compound	space group	case	functional	remark	surface energy [J/m²]
Sn2In4Au3	I-4m2, No. 119	(100) slab, film thickness 7.0 Å	r2SCAN+SOC	doubtful: it includes the strain energy of another functional's geometry	0.65